Computed values

r²SCAN+rVV10 predicts that a 2-atom Rh cluster on bare α-Al2O3(0001) (lowest form found, unreacted with the surface) (remark: this method missed its lab check; the flat form isn't level) has a cluster binding energy per atom vs. separated adatoms on the surface (positive = bound) of 0.70 eV, a detachment energy of one atom to an isolated adatom of 1.39 eV, an energy per atom above the bulk-metal reference of 2.98 eV and an E_bind per atom, free-atom reference (positive = stable) of 2.80 eV.
HSE06+D3(BJ)//r²SCAN+rVV10 gives a 4-atom Pt cluster on CH₃-terminated Si(111), with one CH₃ per top-layer Si atom (best structure from the search, no reaction with the substrate) (remark: the same calculation in r2SCAN+rVV10 missed its lab check; includes a reaction with the surface; rests on an intact structure that is metastable against reacting with the surface) a cluster binding energy per atom vs. separated adatoms on the surface (positive = bound) of -0.85 eV.
RPBE predicts that a 2-atom Cu cluster on TiN(111), with a full layer of O in the places of the next N, and H on one O in three (best structure from the search, no reaction with the substrate) (remark: the same calculation in r2SCAN+rVV10 missed its lab check; the intact adatom is only metastable; an idealized termination) has a cluster binding energy per atom vs. separated adatoms on the surface (positive = bound) of 0.99 eV and a detachment energy of one atom to an isolated adatom of 1.98 eV.
r²SCAN+rVV10 gives 5-atom Al cluster on the Al(111) surface (best structure from the search, no reaction with the substrate) (remark: this method missed its lab check) a cluster binding energy per atom vs. separated adatoms on the surface (positive = bound) of 0.49 eV, a detachment energy of one atom to an isolated adatom of 0.72 eV, an energy per atom above the bulk-metal reference of 0.39 eV, an E_bind per atom, free-atom reference (positive = stable) of 3.35 eV and an E_frag (3 + 2 atoms, fragments adsorbed) of 0.93 eV.
RPBE gives a 5-atom Bi nanocluster on Ru(0001) with O occupying 25% of the hcp hollows in a (2×2) superstructure (best structure from the search, no reaction with the substrate) (remark: the same calculation in r2SCAN+rVV10 missed its lab check; a larger cell may hold a lower, longer shape) a cluster binding energy per atom vs. separated adatoms on the surface (positive = bound) of -0.33 eV, a detachment energy of one atom to an isolated adatom of -0.67 eV, an E_bind per atom, free-atom reference (positive = stable) of 2.68 eV and an E_frag (3 + 2 atoms, fragments adsorbed) of -1.03 eV.
r²SCAN+rVV10 gives a 3-atom molybdenum cluster on the α-cristobalite SiO₂(101) surface functionalized with 4.9 Si-CH₃ groups/nm² (best structure from the search, no reaction with the substrate) (remark: this method missed its lab check; rests on an intact structure that is metastable against reacting with the surface) a cluster binding energy per atom vs. separated adatoms on the surface (positive = bound) of 1.47 eV, a detachment energy of one atom to an isolated adatom of 1.81 eV, an energy per atom above the bulk-metal reference of 4.28 eV and an E_bind per atom, free-atom reference (positive = stable) of 1.71 eV.
rev-vdW-DF2 gives Ir_2 cluster on 1L-WSe₂ (best structure from the search, no reaction with the substrate) (remark: the same calculation in r2SCAN+rVV10 missed its lab check; rests on an intact structure that is metastable against reacting with the surface; its magnetic state differs between methods) a cluster binding energy per atom vs. separated adatoms on the surface (positive = bound) of 0.58 eV, a detachment energy of one atom to an isolated adatom of 1.17 eV, an energy per atom above the bulk-metal reference of 4.29 eV and an E_bind per atom, free-atom reference (positive = stable) of 3.42 eV.
RPBE gives a 3-atom Al cluster on Ag(111) (lowest form found, unreacted with the surface) (remark: the same calculation in r2SCAN+rVV10 missed its lab check) a cluster binding energy per atom vs. separated adatoms on the surface (positive = bound) of 0.48 eV, a detachment energy of one atom to an isolated adatom of 0.80 eV, an energy per atom above the bulk-metal reference of 0.65 eV and an E_bind per atom, free-atom reference (positive = stable) of 2.51 eV.